Nb substituting for Al in a stack of amorphous Al2O3 sandwiched between TiN(001) electrodes, with 5.2 nm⁻² of excess O, interface 1, 2.2 Å from the electrode's outermost plane, site bonded to 1 N and 5 O, 8.6×10¹³ /cm² by HSE (remark: one site in one model) => defect-to-electrode electron transfer (Bader charge analysis) 0.69, Bader charge of the Nb atom 2.85 e
F at O's lattice site in an m-HfO2(010) stack between TiN(001) electrodes, excess O 3.7 nm⁻², 3-fold Hf-coordinated site in m-HfO2, 4.7 Å from the electrode's outermost plane at interface 1, 9.4×10¹³ cm⁻² by r²SCAN (remark: one site in one model) => defect-to-electrode electron transfer (Bader charge analysis) 0.68, Bader charge of the F atom -0.79 e, d_min of the F atom (bond to Hf) 2.090 Å